{"compound": "Cs₂PdTeSe", "space_group": "Pmc2₁", "method": "DFT-PBEsol", "transverse sound velocity v_t of the polycrystalline aggregate [km/s]": 1.073, "Debye temperature (elastic) [K]": 111.5}
{"compound": "Li₃CeSb₂", "space_group": "P3̄m1", "method": "DFT-HSE06", "magnetic moment per atom [μB per atom]": 0.17}
{"compound": "Sc₅AsSe₄", "space_group": "Immm", "system": "neutral Se vacancy defect (site 1 of 2), 30-atom cell, chemical potentials of the pure elements", "method": "DFT-r2SCAN", "formation enthalpy [eV]": 4.13}
{"compound": "Pb₃Sn₃S₂Se₄(101̄0) slab", "space_group": "P3̄m1", "system": "10.9 Å thick film", "method": "vdW-DF3-opt1", "E_vac − E_CBM [eV]": 4.33}